We ran PET-OMat-S (machine-learned potential) on tetragonal U2SbN2 (100) [I4/mmm] (3.8 Å thin film) and found that its surface energy per unit area is 1.1 J/m2.
When monoclinic Y2Hf2N3 (010) [C2/m] (6.7 Å thin film) is calculated with DFT-HSE06 (remark: doubtful: it includes the strain energy of another functional's geometry), the surface energy per unit area is 2.0 J/m2.
When the (100) surface of CuZrP2 [P4/nmm] (8.9 Å film) is calculated with MS-B86bl (remark: doubtful: it includes the strain energy of another functional's geometry), the surface energy per unit area is 1.3 J/m2.
When the (11-20) surface of PrAlH6 [R-3m] (12.6 Å film) is calculated with DFT-r2SCAN (remark: doubtful: it includes the strain energy of another functional's geometry), the surface energy per unit area is 0.5 J/m2.